Simulation summary

Within DFT-r2SCAN, KYSTe (space group No. 160) is found to have an E_f of -1.86 eV/atom.